Within WC, the (110) Al2GeS surface (I-42d) (3.9 Å film) is found to have a theoretical smallest direct gap of 1.557 eV.
RbCdInCl6 (P312) was studied in HISS, where its theoretical smallest direct gap equals 5.718 eV.